InCd2KTeSe3 (Cm, #8) was studied in r²SCAN (remark: doubtful: the cell and its end members may not have kept one structure), where its formation energy referenced to the I-42m phases of KCd2InSe4 and KCd2InTe4 equals -2.676 meV per atom.